First-principles data

Compound	Symmetry	Method	Result
AcPt3Zn2	P6/mmm	PBE	density 13.81 g/cm3; ΔE vs. competing phases -88 meV atom⁻¹; cohesive energy 4.60 eV/atom; Fermi-level density of states 0.34 per eV per atom
KLaS2	R-3m	r2SCAN	density 3.45 g/cm3; cohesive energy 4.87 eV/atom
Sr2Mo2Ni15	R-3m	r2SCAN	density 8.21 g/cm3; cohesive energy 4.43 eV/atom; Fermi-level density of states 0.89 per eV per atom
Tl7Sm6GaSe14	R-3	r2SCAN+rVV10	density 7.17 g/cm3; ΔE vs. competing phases 47 meV atom⁻¹